Simulation summary

PBEsol predicts that Cu2In2S3Se (C2) (-0.5% uniaxial strain along [010]) has an energy relative to the unstrained cell of 0.069 meV/atom and a uniaxial stress, positive in tension of -0.209 GPa.